Calculated properties

thermal ALD of Mo on Mo(111) from MoH2Cp2, then O2, then H2, doses: 10 Pa for 2 s then 100 Pa for 10 s then 100 Pa for 10 s, with 5 s purges; a mean-field microkinetic model on RPBE//rev-vdW-DF2 (worse than guessing on published processes) (remark: this model missed its lab check; the precursor already loosens a ligand as it lands; the model has no sink for the precursor's carbon, so any that stays limits growth; saturation is unsure, as dense layers rebuild the surface; no growth of Mo, with solid Mo4O11 favoured; that may be false, as this functional puts deposition too far uphill; the outcome rests on a by-product's vapour pressure, which is very unsure); net Mo atom uptake per ALD cycle at 300 °C -0.10 atoms/nm²
MoOCl4/SiH4/H2 thermal ALD of Mo5Si3 (dosed in that order) on Si-terminated Mo5Si3(110), doses: 10 Pa for 2 s then 100 Pa for 10 s then 100 Pa for 10 s, with 5 s purges; a mean-field microkinetic model on rev-vdW-DF2 (worse than guessing on published processes) (remark: this model missed its lab check; saturation is unsure, as dense layers rebuild the surface; no growth of Mo5Si3, with solid SiO2 favoured; that may be false, as this functional puts deposition too far uphill); net Mo atom uptake per ALD cycle at 400 °C 0.00 atoms/nm²; net Si atom uptake per ALD cycle at 400 °C 0.00 atoms/nm²
thermal ALD of MoSi2 with MoF5 precursor followed by SiH2I2 co-reactant on MoSi2(10-11) (hexagonal phase, Si termination), doses: 10 Pa for 2 s then 100 Pa for 10 s, with 5 s purges; a mean-field microkinetic model on RPBE//rev-vdW-DF2 (worse than guessing on published processes) (remark: this model missed its lab check; some by-products' volatility is assumed; saturation is unsure, as dense layers rebuild the surface; no growth of MoSi2; that may be false, as this functional puts deposition too far uphill); net Mo atom uptake per ALD cycle at 100 °C 0.00 atoms/nm²; net Si atom uptake per ALD cycle at 100 °C 0.00 atoms/nm²; net Mo atom uptake per ALD cycle at 200 °C 0.0054 atoms/nm²; net Si atom uptake per ALD cycle at 200 °C -0.0081 atoms/nm²; net Mo atom uptake per ALD cycle at 300 °C 0.00 atoms/nm²; net Si atom uptake per ALD cycle at 300 °C 0.00 atoms/nm²